{"formula": "Zn2Si5O12", "sg": "P21", "xc": "r²SCAN", "remark": "without LO-TO splitting", "highest Γ-point phonon frequency [1/cm]": 1219}
{"formula": "Pd2Ga3Ge", "sg": "P-4m2", "xc": "r²SCAN", "K_0 [GPa]": 106}
{"formula": "trigonal Zn3MnO4", "sg": "P3m1", "xc": "r²SCAN+U", "density ρ [g/cc]": 5.37, "E_hull (compound itself excluded from the hull) [meV/atom]": 10}
{"formula": "hexagonal BaNi9P5", "sg": "P6_3/mmc", "xc": "r²SCAN", "heat of formation [eV atom⁻¹]": -0.71}
{"formula": "Cu2ZnGeTe4", "sg": "Pc", "xc": "HSE06", "computed smallest direct band-gap energy E_g,dir [eV]": 0.97, "density ρ [g/cc]": 5.84, "E_hull (compound itself excluded from the hull) [meV/atom]": 5, "experiment": "Cu2ZnGeTe4 (stannite, I-42m): density 6.067 g/cm³ (300 K, X-ray)"}
{"formula": "BaTa2Se4", "sg": "Pbcm", "xc": "HSE06", "average volume per atom [Å^3/atom]": 24.8}
{"formula": "cubic Ra2YBiO6", "sg": "Fm-3m", "case": "temperature: 900, bands: hse06, carriers: electrons, doping: 19", "xc": "strained cells' levels (r²SCAN, without spin-orbit coupling)", "CBM deformation potential E_def [eV]": 6.0}
{"formula": "ZnBr2", "sg": "Ibam", "xc": "HSE06+D3", "computed E_gap [eV]": 4.77}
{"formula": "Ag3Au3Sn10P12", "sg": "R3m", "xc": "r²SCAN+rVV10", "K_0 [GPa]": 67}
{"formula": "GaS", "sg": "C2/m", "xc": "HSE06+D3", "heat of formation [eV atom⁻¹]": -0.73, "experiment": "GaS (P63/mmc): formation enthalpy -209.3 kJ/mol, or -1.085 eV/atom (298 K)"}
{"formula": "L12 Pd3Sn", "case": "(110) slab", "xc": "r²SCAN", "surface formation energy [J/m^2]": 1.50}
{"formula": "hexagonal Y2Tc3Rh", "sg": "P6_3/mmc", "case": "spin-orbit: if heavy", "xc": "anisotropic Eliashberg theory in r²SCAN", "anisotropic Eliashberg T_c (r2SCAN, with any spin-orbit correction) [K]": 1.3}
{"formula": "PbPTe3", "sg": "R-3", "xc": "r²SCAN with the gap of HSE06, with independent particles", "365 nm k value of the film": 2.77, "n_film(365 nm)": 3.45}
{"formula": "trigonal Al2SbTe", "sg": "P-3m1", "case": "temperature: 300", "xc": "Boltzmann equation in PET-MAD, on a structure that the potential relaxed and DFT didn't", "wave-like tunneling fraction of κ_L at room temperature from the Boltzmann transport equation with a machine learning potential [%]": 0.00, "proportion of heat-carrying phonon scattering due to 4-phonon interactions at room temperature (Peierls-Boltzmann equation, machine-learning force field) [%]": 11.0, "phonon mean free path at 50% cumulative lattice thermal conductivity at room temperature (BTE, machine-learning potential) [nm]": 132.4, "phonon thermal conductivity along a at room temperature from the BTE with MLIP force constants [W m-1 K-1]": 24.31, "lattice thermal conductivity along the b axis at room temperature from the Boltzmann transport equation with a machine-learning potential [W m-1 K-1]": 24.31, "lattice thermal conductivity κ_L in the c direction at room temperature from the phonon BTE with a machine learning interatomic potential [W m-1 K-1]": 0.99}
{"formula": "orthorhombic CsY2Ag3Te5", "sg": "Cmcm", "xc": "HSE06", "computed E_gap [eV]": 1.75}
{"formula": "monoclinic BaSrTh2V4O12", "sg": "Pm", "xc": "r²SCAN", "average volume per atom [Å^3/atom]": 12.2}